InCuBa$_2$H$_4$ (Amm2, No. 38)
functional: r²SCAN
total magnetic moment per atom: 0.0 Bohr magnetons per atom

HfGa (Cmcm)
functional: r²SCAN
total magnetic moment per atom: 0.0 Bohr magnetons per atom

LiCs$_2$PO$_4$ (Cmc2$_1$, No. 36)
functional: r2SCAN+rVV10
total magnetic moment per atom: 0.0 Bohr magnetons per atom

alpha-strontium monouranate
functional: r²SCAN
total magnetic moment per atom: 0.0 Bohr magnetons per atom